DFT results

r2SCAN+rVV10 gives Cs2MnVS4 (Fddd) a shortest V–S distance of 2.21 Å, a shortest Mn–S distance of 2.36 Å and a shortest Cs–S distance of 3.52 Å.

HSE06 hybrid DFT predicts that a (101)-oriented triclinic iron tin fluoride FeSnF6 surface (P-1) (F-terminated, with 2 F beneath, from the bulk band edges) has an IP of 7.2 eV.

r2SCAN meta-GGA gives a neutral Vac_{B} center in hexagonal lanthanum cobalt boride LaCo4B (P6/mmm) (B-rich chemical potentials) a formation energy E_f of 1.8 eV.

HSE06 hybrid DFT gives Ga vacancy in alpha-AgGaO2 (R-3m) a (-3/-2) CTL above the VBM of 0.94 eV and a (-3/-2) CTL below the CBM of 1.08 eV.